hafnium tin molybdenum telluride (HfSnMoTe₆) (P3)
functional: r2SCAN+rVV10
D_calc: 6.93 g/cm3
DOS(E_F): 0.14 per eV per atom

BaBiCuF7 (P21/c)
functional: DFT (r2SCAN)
D_calc: 5.61 g/cm3
signed distance to the hull of all other phases (positive above): 46 meV/atom
E_coh: 4.27 eV/atom

RhSbTeO₆ (P-1)
functional: r2SCAN+rVV10
D_calc: 6.94 g/cm3
signed distance to the hull of all other phases (positive above): 24 meV/atom
E_coh: 4.39 eV/atom

CuZr2O5 (P-1)
functional: DFT (r2SCAN)
D_calc: 5.97 g/cm3
E_coh: 6.63 eV/atom

Te₂S₃ (P1)
functional: r2SCAN+rVV10
D_calc: 3.93 g/cm3
signed distance to the hull of all other phases (positive above): 28 meV/atom
E_coh: 2.82 eV/atom

strontium manganese oxide (SrMnO₂) (P3m1)
functional: r2SCAN+U
D_calc: 4.64 g/cm3
signed distance to the hull of all other phases (positive above): 138 meV/atom

Zn2OTe (Cm)
functional: r2SCAN+rVV10
D_calc: 5.43 g/cm3
signed distance to the hull of all other phases (positive above): 162 meV/atom
E_coh: 3.12 eV/atom

AlMo(BO₃)₂ (R-3)
functional: r2SCAN+U
D_calc: 4.44 g/cm3
signed distance to the hull of all other phases (positive above): -6 meV/atom

strontium iron gold sulfide (Sr₂FeAuS₄) (C2/c)
functional: DFT (r2SCAN)
D_calc: 4.67 g/cm3
signed distance to the hull of all other phases (positive above): 26 meV/atom
E_coh: 4.35 eV/atom

Sc₂MgGeP₄ (P2₁)
functional: r2SCAN+rVV10
D_calc: 3.13 g/cm3
signed distance to the hull of all other phases (positive above): 243 meV/atom
E_coh: 4.37 eV/atom

strontium copper oxide (Sr₂Cu₂O₅) (Pbam)
functional: DFT (r2SCAN)
D_calc: 5.75 g/cm3
signed distance to the hull of all other phases (positive above): 55 meV/atom
E_coh: 4.61 eV/atom
DOS(E_F): 0.24 per eV per atom

tin tantalum oxide (SnTaO₄) (P2/c)
functional: r2SCAN+rVV10
D_calc: 7.92 g/cm3
signed distance to the hull of all other phases (positive above): 77 meV/atom
E_coh: 6.37 eV/atom

V-In-Sn compound V₃In₂Sn₅ (P6/mmm)
functional: DFT (r2SCAN)
D_calc: 5.91 g/cm3
signed distance to the hull of all other phases (positive above): 183 meV/atom
E_coh: 3.41 eV/atom
DOS(E_F): 0.64 per eV per atom

Bi2NiHfO6 (P21/c)
functional: r2SCAN+U+rVV10
D_calc: 9.81 g/cm3
signed distance to the hull of all other phases (positive above): 22 meV/atom

VBSeS₃ (C2/m)
functional: r2SCAN+rVV10
D_calc: 3.72 g/cm3
signed distance to the hull of all other phases (positive above): 76 meV/atom
E_coh: 4.51 eV/atom
DOS(E_F): 0.24 per eV per atom

Zn₄SiN₄ (Cmcm)
functional: DFT (r2SCAN)
D_calc: 5.93 g/cm3
signed distance to the hull of all other phases (positive above): 102 meV/atom
E_coh: 3.65 eV/atom

hafnium nickel arsenide (HfNiAs₂) (P4/nmm)
functional: r2SCAN+rVV10
D_calc: 10.18 g/cm3
signed distance to the hull of all other phases (positive above): 50 meV/atom
E_coh: 5.15 eV/atom
DOS(E_F): 0.34 per eV per atom

ZnTi2GeS6 (Cm)
functional: DFT (r2SCAN)
D_calc: 3.44 g/cm3
signed distance to the hull of all other phases (positive above): 98 meV/atom
E_coh: 4.30 eV/atom

Ti-Mo-Al compound Ti₂MoAl (Fm-3m)
functional: DFT (r2SCAN)
D_calc: 5.72 g/cm3
signed distance to the hull of all other phases (positive above): 7 meV/atom
E_coh: 5.00 eV/atom
DOS(E_F): 0.74 per eV per atom

lanthanum manganese fluoride (LaMnF₆) (P-1)
functional: r2SCAN+U
D_calc: 4.63 g/cm3
signed distance to the hull of all other phases (positive above): 12 meV/atom

CBi (Fmmm)
functional: r2SCAN+rVV10
D_calc: 7.48 g/cm3
signed distance to the hull of all other phases (positive above): 239 meV/atom
E_coh: 4.89 eV/atom
DOS(E_F): 0.28 per eV per atom

indium tungsten oxide (In₄WO₅) (P2₁/c)
functional: r2SCAN+rVV10
D_calc: 7.51 g/cm3
signed distance to the hull of all other phases (positive above): 50 meV/atom
E_coh: 4.87 eV/atom
DOS(E_F): 0.14 per eV per atom

MgHgZn2S4 (I-4)
functional: DFT (r2SCAN)
D_calc: 4.61 g/cm3
signed distance to the hull of all other phases (positive above): 24 meV/atom
E_coh: 3.06 eV/atom

Nb6Mn6Ge4BAs (P-62m)
functional: DFT (r2SCAN)
D_calc: 7.89 g/cm3
signed distance to the hull of all other phases (positive above): 19 meV/atom
E_coh: 5.05 eV/atom
DOS(E_F): 0.54 per eV per atom

copper molybdenum oxide (Cu₂MoO₃) (P3), no spin
functional: DFT (r2SCAN)
D_calc: 5.26 g/cm3
E_coh: 4.94 eV/atom
DOS(E_F): 0.268 per eV per atom

Ti₂VCoZnSi (Pmmn)
functional: DFT (r2SCAN)
D_calc: 5.92 g/cm3
signed distance to the hull of all other phases (positive above): 98 meV/atom
E_coh: 4.59 eV/atom
DOS(E_F): 0.59 per eV per atom

lanthanum niobium selenide (La₃Nb₅Se₁₃) (C2/m), no spin
functional: r2SCAN+rVV10
D_calc: 6.54 g/cm3
E_coh: 5.42 eV/atom
DOS(E_F): 0.385 per eV per atom

Ti-W compound TiW (Fd-3m)
functional: BEEF-vdW
D_calc: 11.86 g/cm3
signed distance to the hull of all other phases (positive above): 32 meV/atom
DOS(E_F): 1.58 per eV per atom

barium bismuth selenide (Ba₃Bi₂Se₆) (R-3m), no spin
functional: DFT (r2SCAN)
D_calc: 5.89 g/cm3
E_coh: 3.79 eV/atom

ZnTiSb₂O₆ (P2/c)
functional: r2SCAN+rVV10
D_calc: 5.61 g/cm3
signed distance to the hull of all other phases (positive above): 33 meV/atom
E_coh: 4.97 eV/atom

strontium triarsenide (C2/m)
functional: r2SCAN+rVV10
D_calc: 5.19 g/cm3
signed distance to the hull of all other phases (positive above): -49 meV/atom
E_coh: 3.53 eV/atom
DOS(E_F): 0.06 per eV per atom

hafnium silicide (HfSi₆) (Pmn2₁)
functional: DFT (r2SCAN)
D_calc: 4.26 g/cm3
signed distance to the hull of all other phases (positive above): 231 meV/atom
E_coh: 4.92 eV/atom
DOS(E_F): 0.25 per eV per atom